DFT results

| formula | symmetry | system | method | remark | result | measured |
|---|---|---|---|---|---|---|
| Ba2IrZnN | P4/mmm | - | r2SCAN | - | cell length a 5.800 Å; lattice parameter c 3.781 Å | - |
| chalcopyrite CuGaTe2 | I-42d | Bi substituting for Ga, 1 in 8 | r2SCAN | - | cell length a 6.085 Å; lattice parameter c 12.16 Å; ⟨d⟩ from the doped site to its 4 NNs 2.985 Å; relative change in mean atomic volume 2.954 % | - |
| Ca2AuAg | Fm-3m | Pb substituting for Au, 1 in 8 | r2SCAN | - | cell length a 7.313 Å; ⟨d⟩ from the doped site to its 8 NNs 3.246 Å; relative change in mean atomic volume 1.613 % | - |
| alpha-Zn3P2 | P42/nmc | Co substituting for Zn (site 2 of 3), 1 in 24 | HSE06 | - | cell length a 8.082 Å; lattice parameter c 11.40 Å; ⟨d⟩ from the doped site to its 4 NNs 2.413 Å; relative change in mean atomic volume -0.476 % | - |
| trigonal In<sub>2</sub>Sc<sub>3</sub>YN<sub>6</sub> | #164 | Sn on the In site, 1/8 substitution | r2SCAN | - | cell length a 3.281 Å; lattice parameter c 15.83 Å; ⟨d⟩ from the doped site to its 6 NNs 2.255 Å; relative change in mean atomic volume -0.221 % | - |
| B2 FeCo | - | - | r2SCAN | - | cell length a 2.835 Å | a = 2.86 Å (wairauite) |
| BaCaNi4Ge2 | P-6m2 | - | r2SCAN | - | cell length a 4.095 Å; lattice parameter c 10.45 Å | - |
| rhombohedral Fe<sub>3</sub>Mg<sub>2</sub>P | #166 | - | PBEsol | not the ground state | cell length a 4.890 Å; lattice parameter c 11.07 Å | - |
| rhombohedral Hf<sub>2</sub>Ti<sub>3</sub>C<sub>2</sub>N<sub>3</sub> | #166 | - | r2SCAN | - | cell length a 3.117 Å; lattice parameter c 38.01 Å | - |
| monoclinic Al<sub>2</sub>AsSb | #6 | In on the Al site (site 1 of 6), 1/12 substitution | r2SCAN | - | cell length a 7.307 Å; lattice constant b 4.214 Å; lattice parameter c 10.33 Å; ⟨d⟩ from the doped site to its 4 NNs 2.687 Å; relative change in mean atomic volume 1.591 % | - |
| monoclinic CsAsF<sub>4</sub> | #5 | - | HSE06 | - | cell length a 8.561 Å; lattice constant b 5.029 Å; lattice parameter c 6.865 Å; mass density 3.495 g/cm³; ⟨d<sub>NN</sub>⟩ 2.031 Å; interaxial angle β in the conventional cell 114.2 degrees | - |
| cubic Laves phase Cr<sub>2</sub>Nb | - | - | r2SCAN | - | cell length a 6.913 Å | a = 6.971 Å (MgCu2 type) |